Computed values

Crystal & Functional & Remark & ΔE$_{rxn}$ (species adsorbed separately) [eV] \\
\hline
the reaction CH3CH2CCHCCHCH* → CHCHCCHC* + C2H5* on Co/Si-terminated CoSi2(110) & RPBE//rev-vdW-DF2 & not checked against measurements & 0.63 \\